Relaxed structures from a DFT study of interstitial Cr in Zn4SeS3 (P-43m)

They can include metastable forms and reference structures, such as a clean host or a free molecule. Learned potentials proposed many of the starting structures, and made any amorphous part.

A periodic cell (CrS36Se12Zn48, charge +1, atomic moments summing to 3.9 μB), relaxed in r2SCAN:
97
Lattice="5.4591 10.9182 5.4591 5.4591 5.4591 -10.9182 -5.4591 10.9182 -5.4591" pbc="T T T"
S -0.013 13.657 -13.643
Zn 3.974 23.332 -12.401
Zn 1.392 14.987 -12.319
Zn 4.046 17.781 -12.329
S 2.757 8.167 -10.881
Se -0.015 10.932 -10.892
Se 5.47 10.914 -10.906
S 2.714 13.658 -10.909
Se -0.002 16.375 -10.91
Se 5.44 16.361 -10.935
S 2.714 19.1 -10.924
Zn 4.071 9.531 -9.491
Zn 1.405 12.32 -9.498
Zn -1.406 14.974 -9.524
Zn 4.042 14.977 -9.515
Zn 6.867 17.65 -9.505
Zn 1.393 17.771 -9.509
Zn 3.978 20.438 -9.515
Cr 6.872 20.425 -9.496
S 2.74 5.46 -8.182
S 5.462 8.187 -8.184
S -2.724 10.919 -8.178
S 2.731 10.923 -8.178
S 8.176 10.92 -8.2
S -0.008 13.647 -8.189
S 5.45 13.652 -8.192
S 2.715 16.369 -8.183
S 8.212 16.358 -8.163
S 2.72 21.842 -8.173
S 5.415 19.062 -8.134
Zn 1.395 9.516 -6.864
Zn 6.845 9.521 -6.865
Zn 4.064 12.319 -6.85
Zn 1.381 14.965 -6.861
Zn 6.833 14.975 -6.863
Zn 1.382 20.422 -6.865
Zn 4.058 23.239 -6.852
Zn 4.07 6.859 -6.847
Zn -1.391 12.318 -6.849
Zn 3.98 17.712 -6.777
Zn 6.876 20.429 -6.721
Se 0.023 5.472 -5.475
S -2.726 8.197 -5.473
S 2.728 8.188 -5.466
Se 0.006 10.916 -5.461
Se 5.461 10.918 -5.458
S -2.728 13.647 -5.457
S 2.723 13.644 -5.464
S 8.17 13.666 -5.454
Se -0.002 16.376 -5.458
Se -5.446 10.919 -5.446
Se 5.466 16.374 -5.441
S 2.707 19.115 -5.443
Zn 1.417 6.86 -4.055
Zn -1.402 9.526 -4.069
Zn 4.056 9.507 -4.077
Zn 1.407 12.313 -4.064
Zn 6.863 12.311 -4.064
Zn -1.409 14.979 -4.073
Zn 4.052 14.963 -4.077
Zn 9.514 14.993 -4.062
Zn 1.391 17.769 -4.055
Zn -4.05 12.323 -4.049
Zn 6.862 17.77 -4.033
Zn 4.047 20.434 -4.049
S 0.034 2.709 -2.704
S -2.681 5.502 -2.683
S 2.739 5.463 -2.729
S 0.008 8.199 -2.745
S 5.452 8.186 -2.734
S -2.73 10.914 -2.73
S 2.733 10.91 -2.744
S -0.009 13.641 -2.743
S 5.473 13.657 -2.75
S 2.743 16.381 -2.74
S 0.003 19.124 -2.747
S 5.454 19.108 -2.732
Zn 4.139 12.253 -1.478
Zn 1.4 14.98 -1.481
Zn 1.423 4.074 -1.39
Zn 4.065 6.859 -1.395
Zn 1.401 9.518 -1.416
Zn 6.869 14.976 -1.412
Zn 4.064 17.779 -1.405
Zn 1.396 20.451 -1.405
Zn -1.334 6.934 -1.334
Se -0.061 16.432 -0.06
S 2.725 8.193 -0.008
Se 5.475 10.915 0.009
S 2.777 13.601 -0.044
S 8.186 13.649 -0.006
Zn 1.398 6.873 1.4
Zn 4.054 9.516 1.375
Zn 6.884 12.311 1.403
Zn 4.19 14.959 1.405
Zn 1.393 17.853 1.394
Zn 4.08 12.314 4.079

A periodic cell (CrS36Se12Zn48, charge +3, atomic moments summing to 2.7 μB), relaxed in r2SCAN:
97
Lattice="5.4591 10.9182 5.4591 5.4591 5.4591 -10.9182 -5.4591 10.9182 -5.4591" pbc="T T T"
Zn 1.182 17.964 -14.8
S 2.719 10.945 -13.651
Zn 4.059 12.252 -12.272
Zn 1.38 14.955 -12.336
Zn 4.004 23.193 -12.3
S 2.764 13.678 -10.957
Se 0.042 16.425 -10.961
Se -0.018 10.926 -10.897
S 2.742 19.112 -10.931
Zn 1.447 12.324 -9.582
Zn -1.391 15.026 -9.602
Zn 3.99 9.566 -9.529
Zn 6.861 12.33 -9.505
Zn 4.068 15.003 -9.508
Zn 1.417 17.798 -9.503
Zn 6.85 17.795 -9.519
Zn 4.076 20.458 -9.519
Zn 6.819 23.256 -9.471
S 0.111 13.763 -8.296
S 0.019 8.192 -8.202
S 8.172 10.887 -8.203
S 2.701 10.961 -8.166
S 5.455 13.654 -8.199
S 2.759 16.418 -8.187
S 8.18 16.385 -8.183
S 5.46 19.126 -8.195
S 2.729 21.842 -8.198
S 5.434 24.571 -8.171
S 5.347 8.303 -8.081
S -2.733 10.928 -8.022
Zn -1.192 12.504 -7.045
Zn 1.416 9.491 -6.894
Zn 6.836 14.981 -6.865
Zn 4.069 17.82 -6.852
Zn 6.838 20.44 -6.866
Zn 1.403 20.455 -6.866
Zn 3.991 6.853 -6.819
Zn 6.872 9.572 -6.788
Zn 4.079 12.339 -6.848
Zn 1.478 15.035 -6.844
Zn 4.024 23.215 -6.846
S 2.721 2.736 -5.45
Se -0.017 5.487 -5.454
S -2.728 8.361 -5.455
Se -5.393 10.933 -5.461
Cr -2.727 10.927 -5.457
Se -0.071 10.939 -5.453
S -2.728 13.491 -5.457
S 2.729 13.654 -5.451
S 8.191 13.667 -5.471
Se -0.028 16.341 -5.486
Se 5.44 16.38 -5.469
S 8.187 19.109 -5.464
S 2.705 8.219 -5.426
Se 5.457 10.956 -5.43
S 2.714 19.131 -5.439
Zn 1.448 6.802 -4.061
Zn 1.408 17.728 -4.117
Zn 6.857 17.75 -4.095
Zn 4.082 20.405 -4.058
Zn 4.076 9.54 -4.042
Zn 6.865 12.341 -4.041
Zn 1.441 12.376 -4.007
Zn 9.484 14.938 -4.025
Zn -1.364 14.977 -4.016
Zn 4.061 14.999 -4.043
Zn -1.18 9.345 -3.884
S -2.723 10.935 -2.897
S -0.107 19.012 -2.834
S 2.767 5.421 -2.718
S 5.466 8.2 -2.728
S 2.734 10.935 -2.724
S 0.022 13.668 -2.716
S 5.453 13.664 -2.726
S 2.726 16.414 -2.714
S 8.189 16.38 -2.738
S 0.112 8.094 -2.618
Zn 1.182 20.263 -1.566
Zn 1.381 4.054 -1.435
Zn 4.075 6.878 -1.41
Zn 4.076 12.34 -1.386
Zn -1.357 12.369 -1.394
Zn 1.419 15.007 -1.38
Zn 6.835 14.981 -1.406
Zn 4.098 17.793 -1.437
Zn 1.462 9.557 -1.346
Se 0.033 5.419 0.03
S 2.736 8.174 0.003
Se -0.01 10.928 -0.015
Se 5.48 10.927 0.019
S 2.721 13.653 -0.004
Se 0.02 16.415 0
Zn 4.01 9.558 1.358
Zn 6.819 12.377 1.401
Zn 4.016 15.003 1.369
S 5.435 13.681 2.715
Zn 4.021 12.373 4

A periodic cell (CrS18Se6Zn24, charge +2, atomic moments summing to 3.4 μB), relaxed in r2SCAN with forces of up to 0.12 eV/Å left:
49
Lattice="-5.4591 -5.4591 5.4591 -5.4591 5.4591 5.4591 -5.4591 0 -10.9182" pbc="T T T"
S -8.279 0.115 -8.054
Zn -9.559 -1.39 -6.815
Zn -6.768 1.439 -6.831
S -8.204 -2.725 -5.475
Se -5.453 -0.029 -5.47
S -8.126 2.763 -5.437
Se -10.942 5.406 -5.43
Zn -6.827 -1.444 -4.066
Zn -9.469 -4.072 -4.033
Zn -12.329 -1.401 -4.036
Zn -9.256 1.284 -3.975
S -10.896 2.764 -2.87
S -10.896 -2.721 -2.765
S -5.47 -2.742 -2.691
S -8.099 -0.075 -2.65
S -2.792 0.023 -2.683
S -5.486 2.717 -2.722
Zn -6.856 -4.066 -1.35
Zn -9.521 -1.429 -1.372
Zn -14.766 -1.257 -1.445
Zn -4.15 -1.342 -1.384
Zn -12.298 1.455 -1.429
Zn -9.475 4.089 -1.419
Zn -6.838 1.42 -1.339
Se -10.925 0.034 -0.056
S -8.203 -2.749 0.02
S -8.2 2.74 0.02
Se -5.482 0.03 0.097
Zn -9.551 -4.058 1.399
Zn -6.885 -1.43 1.411
Zn -12.252 -1.332 1.434
Zn -9.576 1.432 1.376
Zn -1.641 -1.223 1.542
Zn -4.119 1.461 1.471
Zn -6.943 4.105 1.458
S -8.322 -0.079 2.68
S -13.618 0.014 2.739
S -5.507 -2.714 2.809
S -5.522 2.767 2.92
Zn -7.148 1.268 3.988
Zn -6.933 -4.058 4.085
Zn -9.587 -1.444 4.106
S -8.214 -2.718 5.52
Se -10.949 -0.032 5.517
Se -5.491 0.097 5.492
Cr -5.525 2.741 5.487
S -8.263 2.763 5.501
Zn -9.63 1.426 6.892
S -8.151 0.093 8.128

A periodic cell (CrS36Se12Zn48, charge +2, atomic moments summing to 3.4 μB), relaxed in r2SCAN:
97
Lattice="5.4591 10.9182 5.4591 5.4591 5.4591 -10.9182 -5.4591 10.9182 -5.4591" pbc="T T T"
Zn 1.415 17.777 -14.946
S 2.73 10.931 -13.628
S 0.012 13.676 -13.628
Zn 4.037 12.319 -12.292
Zn 1.426 15.006 -12.337
Se 5.459 5.488 -10.885
S 2.752 8.202 -10.886
Se -0.003 10.917 -10.912
Se 5.459 10.921 -10.893
S 2.706 13.673 -10.908
Se 5.457 16.393 -10.883
Se -0.007 16.47 -10.908
S 2.798 19.134 -10.909
Zn 4.042 9.557 -9.485
Zn 1.364 12.339 -9.528
Zn 4.093 14.931 -9.529
Zn -1.441 14.998 -9.481
Zn 4.144 20.485 -9.481
Zn 1.652 17.652 -9.435
S -2.731 10.932 -8.197
S 2.697 10.938 -8.188
S 5.486 13.624 -8.178
S -0.019 13.674 -8.191
S 5.489 19.117 -8.17
S 2.765 21.859 -8.194
S 2.822 16.307 -8.111
S 5.454 8.204 -8.031
Zn 3.81 6.721 -6.955
Zn 7.103 9.668 -6.959
Zn 1.329 9.564 -6.891
Zn -1.429 12.33 -6.866
Zn 4.033 12.321 -6.895
Zn 6.874 14.993 -6.874
Zn 1.429 20.483 -6.888
Zn 1.389 14.94 -6.836
Zn 4.106 17.81 -6.825
Zn 6.88 20.451 -6.835
Zn 4.086 23.255 -6.836
S 2.743 2.753 -5.455
S -2.734 8.205 -5.456
S 2.675 8.21 -5.46
Cr 5.45 8.203 -5.462
Se 5.461 10.858 -5.466
S 2.755 13.638 -5.453
S 8.177 13.63 -5.478
Se 0.026 16.42 -5.507
Se 5.464 16.367 -5.467
S 2.714 19.121 -5.493
Se -0.021 10.95 -5.45
S -2.753 13.662 -5.446
Zn -1.408 9.521 -4.068
Zn 1.365 12.374 -4.074
Zn 9.539 14.935 -4.096
Zn -1.357 14.986 -4.134
Zn 4.061 15.001 -4.052
Zn 1.408 17.801 -4.063
Zn 6.817 17.803 -4.098
Zn 4.036 20.442 -4.073
Zn 1.33 6.844 -4.038
Zn 6.889 12.322 -4.036
Zn 3.834 9.674 -3.945
S 5.466 8.209 -2.883
S 8.096 16.294 -2.812
S -2.621 16.473 -2.81
S 2.694 5.476 -2.727
S -0.026 8.196 -2.712
S -2.708 10.946 -2.712
S 5.441 13.623 -2.75
S 0.002 13.703 -2.737
S 2.728 16.397 -2.745
S 5.438 19.113 -2.744
S 0.035 19.153 -2.734
S 2.629 11.009 -2.644
Zn 1.367 4.051 -1.399
Zn 4.045 6.86 -1.439
Zn 1.349 9.501 -1.359
Zn -1.334 12.322 -1.424
Zn 4.058 12.364 -1.353
Zn 6.813 14.93 -1.381
Zn 1.42 15.01 -1.398
Zn -1.328 17.84 -1.393
Zn 4.038 17.794 -1.406
Zn 1.412 20.477 -1.385
S 2.765 8.22 -0.028
Se 5.468 10.925 -0.025
S 2.724 13.68 0.019
Se 0.028 16.411 0
Se 5.442 16.381 -0.019
Zn 1.416 6.9 1.353
Zn 4.079 9.548 1.407
Zn 1.424 12.327 1.415
Zn 6.865 12.324 1.4
Zn 4.056 15.004 1.415
Zn 1.418 17.792 1.419
S 2.752 10.933 2.74
S 5.455 13.652 2.718
Zn 4.072 12.338 4.073

A periodic cell (CrS18Se6Zn24, charge +2, atomic moments summing to 3.3 μB), relaxed in r2SCAN:
49
Lattice="-5.4591 -5.4591 5.4591 -5.4591 5.4591 5.4591 -5.4591 0 -10.9182" pbc="T T T"
Zn -6.898 1.379 -6.917
S -8.227 -2.776 -5.546
Se -5.441 0.013 -5.54
S -8.194 2.708 -5.512
Zn -6.888 -1.419 -4.311
Zn -9.642 1.489 -4.207
Zn -9.542 -4.08 -4.124
Zn -4.153 1.317 -4.003
S -10.975 -2.778 -2.816
S -8.209 -0.049 -2.786
S -2.697 0.006 -2.793
S -10.938 2.708 -2.755
Zn -9.748 -1.422 -1.467
Zn -12.357 1.366 -1.478
Zn -9.532 4.037 -1.468
Cr -6.865 -1.416 -1.441
Zn -3.902 -1.404 -1.431
Zn -6.857 1.49 -1.439
S -8.23 -2.72 -0.044
Se -10.967 0.013 -0.024
Se -5.402 0.013 0.001
S -8.192 2.744 -0.047
Zn -12.351 -1.424 1.342
Zn -9.44 1.33 1.276
Zn -6.83 4.048 1.351
Zn -6.857 -1.398 1.499
Zn -3.965 1.472 1.456
S -5.458 -2.765 2.686
S -10.926 -2.715 2.681
S -13.683 -0.035 2.653
S -8.207 0.005 2.714
S -2.733 -0.038 2.688
S -10.901 2.729 2.653
S -5.468 2.716 2.686
Zn -6.84 -4.073 4.038
Zn -9.52 -1.419 4.036
Zn -4.077 -1.417 3.996
Zn -12.348 1.233 3.999
Zn -6.836 1.388 4.028
Zn -4.072 4.052 4.011
S -8.196 -2.754 5.4
Se -10.906 -0.014 5.418
Se -5.466 -0.044 5.412
S -8.168 2.695 5.432
Se -5.465 5.43 5.414
Zn -6.897 -1.408 6.801
Zn -9.513 1.381 6.819
Zn -6.852 4.05 6.815
S -8.208 -0.031 8.134

A periodic cell (CrS18Se6Zn24, charge +2, atomic moments summing to 3.3 μB), relaxed in r2SCAN:
49
Lattice="-5.4591 -5.4591 5.4591 -5.4591 5.4591 5.4591 -5.4591 0 -10.9182" pbc="T T T"
Zn -9.505 -1.403 -6.866
Zn -6.998 1.38 -6.852
S -8.124 -2.708 -5.489
Se -10.88 -0.02 -5.445
Se -5.482 -0.012 -5.395
S -8.195 2.736 -5.441
Zn -9.483 -4.07 -4.255
Zn -9.515 1.395 -4.054
Zn -12.306 4.04 -4.053
Zn -6.921 -1.491 -3.939
Zn -4.035 1.383 -3.877
S -10.888 -2.76 -2.737
S -13.614 -0.019 -2.697
S -8.152 0.027 -2.72
S -2.677 -0.021 -2.69
S -10.895 2.724 -2.73
Cr -9.497 -4.066 -1.377
Zn -9.488 -1.264 -1.376
Zn -12.273 1.385 -1.415
Zn -6.831 1.404 -1.351
Zn -9.496 3.95 -1.381
Zn -3.999 -1.399 -1.35
S -8.124 -2.749 0.04
Se -10.893 0.026 0.037
Se -5.439 -0.017 0.002
S -8.15 2.731 0.031
Zn -12.214 -1.491 1.329
Zn -9.443 1.388 1.426
Zn -4.059 1.393 1.401
Zn -6.817 4.046 1.439
Zn -6.733 -1.338 1.521
S -13.585 0.024 2.716
S -2.729 -0.023 2.714
S -5.432 2.705 2.741
S -10.835 2.752 2.725
S -5.413 -2.761 2.754
S -10.904 -2.714 2.782
S -8.153 -0.009 2.762
Zn -4.054 4.045 4.043
Zn -6.818 -4.059 4.076
Zn -9.47 -1.393 4.092
Zn -12.078 1.389 4.076
Zn -6.821 1.403 4.084
Se -5.455 5.416 5.449
S -8.176 -2.767 5.459
Se -10.855 -0.03 5.517
S -8.155 2.709 5.478
Zn -6.954 -1.326 6.757
Zn -9.462 1.398 6.885

A periodic cell (CrS18Se6Zn24, atomic moments summing to 3.3 μB), relaxed in r2SCAN with forces of up to 0.18 eV/Å left:
49
Lattice="-5.4591 -5.4591 5.4591 -5.4591 5.4591 5.4591 -5.4591 0 -10.9182" pbc="T T T"
S -8.154 -0.038 -8.158
Zn -6.89 1.362 -6.822
S -8.179 -2.853 -5.574
Se -5.439 0.017 -5.451
S -8.162 2.754 -5.456
Se -10.906 5.424 -5.448
Zn -6.863 -1.505 -4.254
Zn -9.515 -4.068 -4.078
Zn -9.523 1.434 -4.116
Zn -12.3 4.035 -4.057
S -8.497 -0.36 -3.085
S -11.007 -2.834 -2.767
S -2.712 0.033 -2.691
S -10.866 2.737 -2.738
Cr -6.884 -0.778 -1.467
Zn -12.265 1.354 -1.494
Zn -6.836 -4.073 -1.406
Zn -9.669 -1.503 -1.449
Zn -14.941 -1.383 -1.4
Zn -3.932 -1.441 -1.38
Zn -6.814 1.62 -1.361
Zn -9.501 4.11 -1.412
S -8.171 -2.721 -0.012
Se -10.887 0.016 -0.04
S -8.182 2.897 0.073
Se -5.198 -0.162 0.232
Zn -9.444 1.412 1.325
Zn -12.296 -1.346 1.382
Zn -9.534 -4.054 1.452
Zn -6.817 -1.437 1.495
Zn -3.949 1.477 1.476
Zn -6.812 4.14 1.452
S -10.835 -2.586 2.692
S -13.632 0.031 2.713
S -8.147 0.039 2.693
S -10.891 2.736 2.72
S -5.418 2.756 2.733
S -5.447 -2.807 2.772
Zn -4.048 -1.439 4.044
Zn -9.468 -1.322 4.047
Zn -6.799 1.378 4.02
Zn -6.848 -4.077 4.124
S -8.181 -2.703 5.445
Se -5.438 -0.011 5.404
Se -10.885 0.029 5.459
S -8.107 2.658 5.459
Zn -6.823 -1.397 6.817
Zn -9.492 1.395 6.862
S -8.159 -0.036 8.147

A periodic cell (CrS18Se6Zn24, atomic moments summing to 3.3 μB), relaxed in r2SCAN with forces of up to 0.22 eV/Å left:
49
Lattice="-5.4591 -5.4591 5.4591 -5.4591 5.4591 5.4591 -5.4591 0 -10.9182" pbc="T T T"
S -8.139 -0.018 -8.222
Zn -9.429 -1.389 -6.865
Zn -6.869 1.37 -6.813
Zn -9.531 4.038 -6.84
Se -10.724 0.188 -5.56
S -8.213 -2.722 -5.402
Se -5.492 -0.062 -5.44
S -8.205 2.721 -5.449
Se -10.92 5.436 -5.447
Zn -4.101 1.343 -4.056
Zn -9.587 -4.026 -4.022
Zn -6.86 -1.435 -4.016
Zn -9.447 1.432 -3.935
Zn -12.349 -1.375 -3.836
S -2.765 -0.159 -2.844
S -5.571 2.684 -2.824
S -8.191 -0.059 -2.688
S -10.934 2.718 -2.703
S -10.882 -2.755 -2.579
S -13.664 0.074 -2.574
Zn -6.882 -4.09 -1.399
Zn -4.071 -1.436 -1.385
Zn -6.841 1.337 -1.402
Zn -9.53 4.049 -1.391
Zn -9.49 -1.436 -1.31
Zn -12.304 1.44 -1.302
Se -5.499 -0.087 0.02
Se -10.906 -0.009 0.032
S -8.19 2.674 -0.048
S -8.186 -2.797 0.054
Zn -6.846 3.994 1.298
Zn -6.878 -1.46 1.412
Zn -12.378 -1.378 1.369
Zn -4.085 1.322 1.415
Zn -9.518 1.407 1.398
S -5.451 -2.781 2.745
S -13.688 -0.006 2.73
S -8.19 -0.021 2.746
S -5.43 2.748 2.662
S -10.922 2.688 2.753
Zn -6.879 -4.308 3.934
Zn -9.661 -1.447 3.959
Zn -6.82 1.456 4.014
Cr -6.806 -1.626 4.686
S -8.518 -3.118 5.076
Se -10.902 -0.011 5.438
S -8.175 2.696 5.45
Zn -9.45 1.329 6.849
Zn -6.844 4.024 6.839

A periodic cell (CrS36Se12Zn48, charge +1, atomic moments summing to 3.9 μB), relaxed in r2SCAN:
97
Lattice="5.4591 10.9182 5.4591 5.4591 5.4591 -10.9182 -5.4591 10.9182 -5.4591" pbc="T T T"
S 2.736 10.939 -13.625
S -0.001 13.649 -13.648
Zn 4.076 12.325 -12.291
Zn 1.385 14.971 -12.319
Zn 3.981 17.779 -12.313
Se -0.001 10.915 -10.914
Se 5.468 10.92 -10.908
S -2.726 13.649 -10.921
S 2.719 13.643 -10.912
Se 5.403 16.317 -10.86
Se 0.003 16.378 -10.918
S 2.717 19.117 -10.914
Se 5.448 21.862 -10.906
Zn 4.055 9.513 -9.531
Zn 1.395 12.305 -9.512
Zn 6.861 12.32 -9.512
Zn -1.401 14.977 -9.53
Zn 1.41 17.762 -9.516
Zn 4.055 20.44 -9.523
Zn 3.978 14.896 -9.422
Zn 6.849 17.767 -9.431
S 2.741 5.457 -8.197
S 5.461 8.188 -8.202
S 2.732 10.912 -8.195
S 8.18 10.929 -8.181
S -0.004 13.646 -8.195
S 5.47 13.64 -8.172
S 2.727 16.384 -8.166
S 0.025 19.094 -8.182
S 5.452 19.124 -8.176
S 2.744 21.84 -8.185
Zn 4.073 6.847 -6.878
Zn 1.399 9.508 -6.88
Zn 6.848 9.513 -6.878
Zn -1.409 12.319 -6.879
Zn 4.072 12.287 -6.872
Zn 1.382 14.971 -6.869
Zn 1.418 20.442 -6.868
Zn 6.862 14.985 -6.849
Zn 4.075 17.777 -6.838
Zn 6.868 20.448 -6.847
Zn 4.074 23.239 -6.849
Se 0.018 5.471 -5.459
S 2.734 8.177 -5.48
Se -5.45 10.912 -5.456
Se -0.011 10.903 -5.486
Se 5.482 10.923 -5.462
S -2.737 13.644 -5.471
S 8.189 13.649 -5.466
S 2.757 13.659 -5.49
Se 0.014 16.387 -5.464
Se 5.471 16.381 -5.452
S 2.732 19.107 -5.467
S 8.191 19.105 -5.463
Zn 1.421 12.314 -4.187
Zn 1.418 6.864 -4.055
Zn 4.14 9.437 -4.13
Zn -1.407 9.516 -4.07
Zn -4.057 12.316 -4.059
Zn 6.886 12.314 -4.058
Zn -1.472 15.049 -4.129
Zn 4.066 14.984 -4.069
Zn 9.518 14.971 -4.071
Zn 1.405 17.796 -4.063
Zn 6.873 17.777 -4.053
Zn 4.053 20.432 -4.07
S 2.789 10.871 -2.772
S -0.042 13.689 -2.779
S 5.49 13.672 -2.751
S 0.021 2.728 -2.712
S 2.741 5.463 -2.734
S -0.005 8.188 -2.738
S -2.735 10.907 -2.733
S 2.758 16.409 -2.746
S -0.003 19.11 -2.737
S 5.462 19.107 -2.742
S 2.73 21.832 -2.734
Zn 1.41 4.079 -1.398
Zn 4.073 6.851 -1.412
Zn 1.406 9.44 -1.396
Cr 1.42 12.335 -1.411
Zn 4.195 12.338 -1.399
Zn 6.881 14.994 -1.395
Zn 1.409 15.106 -1.413
Zn -1.403 17.793 -1.408
Zn 4.08 17.801 -1.388
Zn 1.392 20.436 -1.411
S 2.746 8.177 0.006
Se 5.487 10.907 0.015
S 2.725 19.109 -0.003
S 2.774 13.692 0.054
Zn 4.06 9.523 1.398
Zn 6.877 12.325 1.407
Zn 1.411 17.786 1.412
Zn 4.13 15.042 1.48
S 2.746 10.915 2.744
Zn 4.079 12.321 4.08

A periodic cell (CrS18Se6Zn24, charge +1, atomic moments summing to 4.1 μB), relaxed in r2SCAN with forces of up to 0.15 eV/Å left:
49
Lattice="-5.4591 -5.4591 5.4591 -5.4591 5.4591 5.4591 -5.4591 0 -10.9182" pbc="T T T"
Zn -6.878 -1.377 -9.495
Zn -6.863 1.415 -6.863
Zn -9.509 -1.355 -6.837
S -8.199 -2.709 -5.451
Se -5.467 0.019 -5.458
S -8.206 2.718 -5.47
Zn -9.574 -4.019 -4.1
Zn -12.311 -1.396 -4.053
Zn -6.886 -1.361 -4.063
Zn -9.538 1.419 -4.059
S -2.658 0.099 -2.816
S -10.919 -2.715 -2.721
S -5.479 -2.697 -2.716
S -13.632 -0.023 -2.686
S -8.2 0.03 -2.737
S -10.956 2.723 -2.735
Zn -3.919 -1.215 -1.523
Zn -9.523 -1.361 -1.419
Zn -12.326 1.42 -1.372
Zn -6.887 1.431 -1.42
Zn -9.581 4.034 -1.392
Cr -5.577 -2.655 -0.164
S -8.157 -2.696 -0.023
Se -10.921 0.009 0.007
Se -5.463 0.042 -0.003
Se -0.034 0.004 -0.011
S -8.207 2.745 -0.008
Zn -9.538 -4.008 1.361
Zn -12.319 -1.427 1.355
Zn -9.55 1.441 1.386
Zn -4.046 1.431 1.431
Zn -6.85 4.036 1.382
Zn -6.943 -1.239 1.549
S -13.757 -0.081 2.631
S -10.926 -2.714 2.719
S -5.457 -2.685 2.73
S -2.737 0.022 2.737
S -5.475 2.742 2.74
S -8.261 0.082 2.796
Zn -12.493 1.221 3.917
Zn -6.847 -4.006 4.079
Zn -9.538 -1.415 4.069
Zn -6.863 1.447 4.098
Zn -4.081 4.056 4.082
Se -10.937 0.02 5.447
S -8.195 -2.708 5.467
Se -5.48 0.019 5.467
S -8.239 2.773 5.465
Zn -9.462 1.343 6.959

A periodic cell (CrS18Se6Zn24, charge +1, atomic moments summing to 3.9 μB), relaxed in r2SCAN with forces of up to 0.13 eV/Å left:
49
Lattice="-5.4591 -5.4591 5.4591 -5.4591 5.4591 5.4591 -5.4591 0 -10.9182" pbc="T T T"
Zn -6.871 1.27 -6.886
S -8.194 -2.708 -5.476
Se -5.445 -0.02 -5.463
S -8.247 2.672 -5.443
Zn -9.444 -4.133 -4.14
Zn -6.84 -1.411 -4.067
Zn -9.584 1.325 -3.999
S -10.877 -2.78 -2.802
S -2.741 -0.02 -2.781
S -10.927 2.74 -2.751
S -5.461 -2.73 -2.729
S -8.173 -0.012 -2.745
S -5.456 2.714 -2.744
Zn -6.865 -4.056 -1.413
Cr -12.348 -1.414 -1.442
Zn -9.445 -1.412 -1.409
Zn -4.063 -1.383 -1.417
Zn -6.857 1.4 -1.412
Zn -12.328 1.47 -1.414
Zn -9.522 4.05 -1.413
S -8.183 -2.739 -0.001
Se -10.868 0.046 0.031
Se -5.479 -0.005 -0.024
Se -0.027 0.009 -0.027
S -8.185 2.731 -0.03
Zn -9.518 -4.06 1.386
Zn -12.315 -1.423 1.447
Zn -6.864 -1.385 1.379
Zn -4.075 1.387 1.359
Zn -9.453 1.482 1.45
Zn -6.864 4.066 1.357
S -5.487 -2.727 2.71
S -13.643 -0.017 2.722
S -8.204 -0.009 2.708
S -2.75 -0.027 2.679
S -5.49 2.702 2.673
Zn -6.888 -4.076 4
Zn -9.532 -1.4 4.034
Zn -4.072 -1.418 4.017
Zn -6.877 1.385 4.022
Zn -4.192 4.046 4.009
S -8.212 -2.756 5.409
Se -10.925 -0.003 5.422
Se -5.452 0 5.415
S -8.192 2.727 5.411
Zn -6.872 -1.418 6.708
Zn -9.598 1.48 6.769
Zn -6.872 4.042 6.816
S -8.241 0.049 8.113

A periodic cell (CrS18Se6Zn24, charge +3, net moment 3 μB), relaxed in HSE06 with forces of up to 0.11 eV/Å left:
49
Lattice="-5.4591 -5.4591 5.4591 -5.4591 5.4591 5.4591 -5.4591 0 -10.9182" pbc="T T T"
S -8.183 -0.003 -8.155
Zn -6.888 1.402 -6.83
S -8.188 -2.9 -5.461
Se -5.478 0.003 -5.474
S -8.187 2.935 -5.462
Se -10.897 0.005 -5.445
Zn -9.487 1.401 -4.089
Zn -6.82 -1.416 -4.037
Zn -9.72 -3.866 -3.872
S -10.808 2.856 -2.856
S -8.192 -0.003 -2.764
S -5.438 -2.708 -2.725
S -2.681 -0.024 -2.696
S -11.023 -2.606 -2.608
S -5.337 2.596 -2.613
S -13.683 0.029 -2.545
Zn -12.111 1.598 -1.59
Zn -6.796 -4.007 -1.39
Zn -9.48 -1.367 -1.381
Zn -4.033 -1.4 -1.379
Zn -6.868 1.335 -1.355
Zn -9.494 4.117 -1.411
S -8.226 2.727 -0.058
S -8.211 -2.748 -0.023
Se -16.267 0.029 -0.01
Cr -13.645 0.006 -0.005
Se -11.026 0.029 0.006
Se -5.459 -0.049 -0.001
Zn -6.908 4.064 1.346
Zn -9.458 -4.132 1.396
Zn -6.885 -1.399 1.379
Zn -1.438 -1.366 1.38
Zn -4.048 1.334 1.354
Zn -9.509 1.461 1.431
Zn -12.073 -1.577 1.596
S -13.609 0.029 2.544
S -5.58 2.595 2.61
S -5.478 -2.708 2.724
S -8.238 -0.023 2.693
Zn -4.306 3.88 3.864
Zn -6.867 -3.999 4.026
Zn -4.097 -1.416 4.037
Zn -9.468 -1.396 4.112
Zn -6.918 1.326 4.061
S -8.15 -2.733 5.515
Se -10.917 -0.009 5.458
S -8.163 2.711 5.481
Zn -9.58 1.453 6.848
Zn -6.881 -1.344 6.869
